Calculated properties

Within r2SCAN+U, Mn3O4 in I41/amd is found to have an in-plane strain for the best match to the Fe(001) substrate without symmetry breaking of 0.8 %.